Computed values

Formula  Symmetry  System  Theory  Distance from the V atom to its nearest neighbour, O (charge +3) [Å]  Displacement of the V atom from the lattice site (charge +3) [Å]  Distance from the V atom to its nearest neighbour, O (charge +1) [Å]  Displacement of the V atom from the lattice site (charge +1) [Å]  Distance from the V atom to its nearest neighbour, O (charge 0) [Å]  Displacement of the V atom from the lattice site (charge 0) [Å]
rhombohedral PZT 50/50  R3m  vanadium replacing lead, Wyckoff 3a site, 9-fold coordinated by O, mean neighbour distance 2.77 Å  DD-RSH-CAM  1.54  1.13  1.93  0.86  2.00  0.71